## CaCeMnFeO6 (P21)
r2SCAN results
remark: the magnetic order is undecided
net magnetic moment μ: 0.0 Bohr magnetons per atom

## In2NbO5 (Cm)
r2SCAN results
net magnetic moment μ: 0.0 Bohr magnetons per atom

## BaLaFe3O7 (Cmm2)
r2SCAN+U results
net magnetic moment μ: 0.0 Bohr magnetons per atom

## IrAsS3 (Pnma)
r2SCAN+rVV10 results
net magnetic moment μ: 0.0 Bohr magnetons per atom

## Zn2Co3O8 (P63mc)
r2SCAN+U results
net magnetic moment μ: 0.0 Bohr magnetons per atom

## PtTiSF6 (C2221)
r2SCAN+U+rVV10 results
net magnetic moment μ: 0.0 Bohr magnetons per atom

## Sc2CrMoN5 (P2/m)
r2SCAN results
remark: the magnetic order is undecided
net magnetic moment μ: 0.0 Bohr magnetons per atom

## BaCu3Ga5 (Imm2)
r2SCAN results
net magnetic moment μ: 0.0 Bohr magnetons per atom

## W2Ge (Cmcm)
r2SCAN results
net magnetic moment μ: 0.0 Bohr magnetons per atom

## SrCoMoN3 (P21)
r2SCAN results
net magnetic moment μ: 0.3 Bohr magnetons per atom

## CaSmAlTiO6 (Pc)
B3LYP results
remark: 4f moments left out
net magnetic moment μ: 0.0 Bohr magnetons per atom

## BaYO(BO3) (P-6)
r2SCAN results
net magnetic moment μ: 0.0 Bohr magnetons per atom

## CaAl4As4S (P63mc)
r2SCAN results
net magnetic moment μ: 0.0 Bohr magnetons per atom

## BaSm2Mn2Sb4 (I-42d)
r2SCAN results
remark: 4f moments left out
net magnetic moment μ: 0.0 Bohr magnetons per atom

## Mg2AlNbO6 (Pna21)
r2SCAN results
net magnetic moment μ: 0.0 Bohr magnetons per atom

## Fe9Ni2Pt5 (P4/mmm)
r2SCAN results
net magnetic moment μ: 1.9 Bohr magnetons per atom

## GeS (P213)
r2SCAN results
net magnetic moment μ: 0.0 Bohr magnetons per atom

## ThFeCH (Pmmm)
r2SCAN results
net magnetic moment μ: 0.0 Bohr magnetons per atom

## NbGe5 (I4/mcm)
r2SCAN results
net magnetic moment μ: 0.0 Bohr magnetons per atom

## Hf3B (P-3m1)
r2SCAN results
net magnetic moment μ: 0.0 Bohr magnetons per atom

## AgGa2As (Pm)
r2SCAN+rVV10 results
net magnetic moment μ: 0.0 Bohr magnetons per atom

## ThTaN3 (Pnma)
B3LYP results
net magnetic moment μ: 0.0 Bohr magnetons per atom

## Ag4O(NO3)2 (P-4n2)
HSE06 results
net magnetic moment μ: 0.0 Bohr magnetons per atom

## ZnBe2Si3N6 (Cm)
r2SCAN results
net magnetic moment μ: 0.0 Bohr magnetons per atom